Calculated properties

triclinic La6IrBr10 (P-1)
functional: r2SCAN+rVV10
cell volume per atom: 35.3 Å³/atom

Ti2Mn3Fe (R-3m)
functional: DFT (r2SCAN)
energy above hull (E_hull): 50 meV/atom

cubic TiCoIrGa (F-43m), iridium-193 Mössbauer spectra
functional: DFT (r2SCAN)
iridium isomer shift referenced to metallic iridium: 0.83 mm/s
Mössbauer quadrupole splitting of iridium: -0.13 mm/s
EFG tensor eigenvalue V_zz for Ir: -0.87 ×10²¹ V/m²
Ir-site field-gradient asymmetry parameter: 0.00

tetragonal Na2Ti2Sb2O (I4/mmm)
functional: DFT (r2SCAN)
O-site field-gradient asymmetry parameter: 0.48

tetragonal Sc2Au2Sn (P4/mbm)
functional: DFT (r2SCAN)
magnitude of the Au quadrupole coupling constant: 173 MHz
frequency of the uppermost Au NQR line: 86.6 MHz

tetragonal WMnPt2 (P4/mmm)
functional: DFT (r2SCAN)
EFG tensor eigenvalue V_zz for Pt: -4.49 ×10²¹ V/m²
Pt-site field-gradient asymmetry parameter: 0.00

orthorhombic AuZn2 (Cmcm)
functional: DFT (r2SCAN)
EFG tensor eigenvalue V_zz for Au: -6.19 ×10²¹ V/m²
Au-site field-gradient asymmetry parameter: 0.21
magnitude of the Au quadrupole coupling constant: 81.9 MHz
frequency of the uppermost Au NQR line: 41.3 MHz

AuSn2Se4 (Cc)
functional: r2SCAN+rVV10
EFG tensor eigenvalue V_zz for Au: -31.1 ×10²¹ V/m²
Au-site field-gradient asymmetry parameter: 0.09
magnitude of the Au quadrupole coupling constant: 411 MHz
frequency of the uppermost Au NQR line: 206 MHz

La8RuPd2 (C2/m)
functional: DFT (r2SCAN)
magnitude of the Pd quadrupole coupling constant: 141 MHz
frequency of the uppermost Pd NQR line: 41.8 MHz

orthorhombic Hf2ZrNi2AuZn3 (Amm2), gold-197 Mössbauer spectra
functional: DFT (r2SCAN)
Mössbauer quadrupole splitting of gold: 1.83 mm/s
EFG tensor eigenvalue V_zz for Au: 17.2 ×10²¹ V/m²
Au-site field-gradient asymmetry parameter: 0.12

tetragonal NiSi3P4 (100) with a tetragonal WO3 (001) overlayer
functional: r2SCAN+rVV10
separation work: 0.58 J/m^2

macedonite (PbTiO3), neutral missing Ti atom (v_Ti), titanium-rich environment
functional: DFT (r2SCAN)
remark: ends as Pb on Ti's site beside a vacancy of Pb
ΔE_f: 11.98 eV

tetragonal ScFeNiP2 (I-4m2)
functional: r2SCAN + SOC
anisotropy constant K: 0.18 MJ/m³
E_MCA: 0.075 meV per magnetic atom
magnetic anisotropy field H_K: 1.6 T
magnetic hardness parameter κ: 1.65
upper limit of the energy product: 17 kJ/m³

tetragonal InAlSb2 (I-42d), native Al interstitial (Al_i), at the defect's most favorable μ limit
functional: r2SCAN+rVV10 with HSE06 band edges
formation energy (E_F = E_g/2): 1.92 eV

tetragonal SrPdAuSn2 (P4/nmm)
functional: DFT (r2SCAN)
EFG tensor eigenvalue V_zz for Au: -4.32 ×10²¹ V/m²
Au-site field-gradient asymmetry parameter: 0.00
magnitude of the Au quadrupole coupling constant: 57.1 MHz
frequency of the uppermost Au NQR line: 28.5 MHz

monoclinic MnP2S6 (C2)
functional: r2SCAN+rVV10
one-dimensional rms displacement of Mn atoms at 298 K: 0.092 Å
one-dimensional rms displacement of P atoms at 298 K: 0.093 Å
one-dimensional rms displacement of S atoms at 298 K: 0.109 Å